Simulation summary

La4O3 (I4/mmm), biaxially strained by -0.5% in the (001) plane by TPSS -> DOS within ~0.2 eV of EF 0.650 states/eV per atom
TlAuSc2 (P4/mmm) by DFT-r2SCAN -> DOS within ~0.2 eV of EF 0.717 states/eV per atom, mean Fermi speed 3.871 10⁵ m/s, Voigt–Reuss–Hill shear modulus 33.67 GPa, Young's modulus (Voigt–Reuss–Hill average) 89.64 GPa, c11 123.5 GPa, c12 67.78 GPa
UCoBa2O6 (Fm-3m) by DFT-PBEsol (remark: doubtful) -> DOS within ~0.2 eV of EF 0.556 states/eV per atom, spin polarization around the Fermi energy -97.44 %
In3NiAg4 (P2/m), +3% equibiaxial strain in (100), other strain components zero by DFT-PBEsol -> DOS within ~0.2 eV of EF 0.353 states/eV per atom, E_strained − E_unstrained 18.32 meV per atom, mean in-plane stress σ∥ (positive = tensile) 5.020 GPa
L10 CuAu, uniaxial strain ∥ [110]: +1.6% by vdW-DF3-opt2 -> DOS within ~0.2 eV of EF 0.300 states/eV per atom, E_strained − E_unstrained 0.207 meV per atom, stress along the uniaxial loading direction (positive for tension) -0.178 GPa
In2B2Sb3As (P3m1) by DFT (LDA) -> DOS within ~0.2 eV of EF 0.192 states/eV per atom
MoP2 (C2/m), +1.2% uniaxial strain along [001] by rev-vdW-DF2 -> DOS within ~0.2 eV of EF 0.234 states/eV per atom
Ni4Mo (I4/m) by DFT-r2SCAN -> DOS within ~0.2 eV of EF 0.978 states/eV per atom
NiPt2Fe (P4/mmm) by DFT-HSE06 -> DOS within ~0.2 eV of EF 0.260 states/eV per atom, spin polarization around the Fermi energy -38.54 %, maximum local spin moment 3.736 μB
InFeZr2 (P4/mmm) by DFT-PBEsol -> DOS within ~0.2 eV of EF 0.769 states/eV per atom, mean Fermi speed 3.022 10⁵ m/s, spin polarization around the Fermi energy 25.47 %, maximum local spin moment 1.089 μB
Sc2CoO (R-3m), uniaxial strain ∥ [0001]: -3% by DFT-r2SCAN -> DOS within ~0.2 eV of EF 0.661 states/eV per atom, mean Fermi speed 3.228 10⁵ m/s, E_strained − E_unstrained 7.743 meV per atom, stress along the uniaxial loading direction (positive for tension) -6.406 GPa
CoIrMo4Si2 (P-4m2) by DFT-PBEsol -> DOS within ~0.2 eV of EF 0.704 states/eV per atom, spin polarization around the Fermi energy 40.25 %, maximum local spin moment 0.875 μB, MAE (positive for easy axis) 0.128 meV per atom, Ku 1.497 MJ/m³, element-resolved orbital moment for the most magnetic element 0.022 μB
YNiIn (P-62m), +1% biaxial strain in the (10-10) plane by DFT-PBEsol -> DOS within ~0.2 eV of EF 0.811 states/eV per atom, mean in-plane stress σ∥ (positive = tensile) 1.299 GPa
Sn2NiPd (P4mm) by DFT-r2SCAN -> DOS within ~0.2 eV of EF 0.358 states/eV per atom, mean Fermi speed 6.399 10⁵ m/s
NiAl3Zr2 (R-3m), keeping the Zr2Fe3Ni lattice by DFT-r2SCAN -> DOS within ~0.2 eV of EF 0.811 states/eV per atom
Al4V5 (I4/mmm), biaxially strained by +0.5% in the (110) plane by DFT-PBEsol -> DOS within ~0.2 eV of EF 0.590 states/eV per atom, E_strained − E_unstrained 0.535 meV per atom, mean in-plane stress σ∥ (positive = tensile) 1.308 GPa
Pd3S (Cmcm), uniaxial strain ∥ [100]: +3% by DFT-r2SCAN -> DOS within ~0.2 eV of EF 0.368 states/eV per atom, E_strained − E_unstrained 4.697 meV per atom, stress along the uniaxial loading direction (positive for tension) 2.885 GPa
γ-SnCu3, under an applied pressure of 16 GPa by DFT-r2SCAN -> DOS within ~0.2 eV of EF 0.185 states/eV per atom, mean Fermi speed 13.59 10⁵ m/s
FeCoPtNi (Pmmm), +0.5% biaxial strain in the (001) plane by DFT-r2SCAN -> DOS within ~0.2 eV of EF 0.504 states/eV per atom, spin polarization around the Fermi energy -43.32 %, maximum local spin moment 3.138 μB
FeBaN3 (Pmc21) by DFT-PBEsol -> DOS within ~0.2 eV of EF 0.289 states/eV per atom
Nb3MoRu2 (P4/mmm), +1% biaxial strain in the (001) plane by DFT-PBEsol -> DOS within ~0.2 eV of EF 0.798 states/eV per atom, E_strained − E_unstrained 3.488 meV per atom, mean in-plane stress σ∥ (positive = tensile) 4.049 GPa
Ag2PdSe (Cmcm), -2.25% equibiaxial strain in (001), other strain components zero by DFT-r2SCAN -> DOS within ~0.2 eV of EF 0.118 states/eV per atom, E_strained − E_unstrained 12.71 meV per atom, mean in-plane stress σ∥ (positive = tensile) -5.195 GPa
Pt3Co2Rh2Ir (Fmmm), keeping the IrRh2Co2Ni3 lattice by DFT-PBEsol -> DOS within ~0.2 eV of EF 1.144 states/eV per atom, spin polarization around the Fermi energy -6.83 %, maximum local spin moment 1.367 μB
Ba2MnNbO6 (Fm-3m) by DFT-PBEsol (remark: not the ground state) -> DOS within ~0.2 eV of EF 0.230 states/eV per atom, spin polarization around the Fermi energy 57.69 %, maximum local spin moment 3.519 μB
TiNa2N2 (P-3m1) by DFT-r2SCAN -> DOS within ~0.2 eV of EF 0.245 states/eV per atom, Voigt–Reuss–Hill shear modulus 20.65 GPa, Young's modulus (Voigt–Reuss–Hill average) 53.78 GPa, c11 189.6 GPa, c12 49.04 GPa, c13 6.40 GPa
Mg2Pu (Fd-3m) by PBEsol+SOC -> DOS within ~0.2 eV of EF 2.396 states/eV per atom, maximum local spin moment 5.125 μB, largest orbital moment magnitude on any atom 2.364 μB
Cr2Mo3 (P4/mmm), uniaxial strain ∥ [001]: +1.2% by DFT-r2SCAN -> DOS within ~0.2 eV of EF 0.575 states/eV per atom, E_strained − E_unstrained 2.431 meV per atom, stress along the uniaxial loading direction (positive for tension) 4.551 GPa
β′-RuTa, under an applied pressure of 12 GPa by DFT-HSE06 -> DOS within ~0.2 eV of EF 0.634 states/eV per atom, mean Fermi speed 7.945 10⁵ m/s
Ir4ErMg (F-43m) by DFT-r2SCAN -> DOS within ~0.2 eV of EF 0.890 states/eV per atom, spin polarization around the Fermi energy -4.62 %, maximum local spin moment 2.877 μB
AlZn3La (I4mm), uniaxial strain ∥ [110]: +0.8% by DFT-r2SCAN -> DOS within ~0.2 eV of EF 0.398 states/eV per atom, E_strained − E_unstrained 0.373 meV per atom, stress along the uniaxial loading direction (positive for tension) 0.783 GPa
Pt2TaLi (P4/mmm) by DFT-r2SCAN -> DOS within ~0.2 eV of EF 0.535 states/eV per atom, Voigt–Reuss–Hill shear modulus 76.02 GPa, Young's modulus (Voigt–Reuss–Hill average) 193.5 GPa, c11 264.2 GPa, c12 110.1 GPa, c13 101.3 GPa
GaZr2B (R-3m) by DFT-PBEsol -> DOS within ~0.2 eV of EF 0.464 states/eV per atom, mean Fermi speed 4.592 10⁵ m/s, Voigt–Reuss–Hill shear modulus 60.06 GPa, Young's modulus (Voigt–Reuss–Hill average) 153.8 GPa, c11 221.2 GPa, c12 63.09 GPa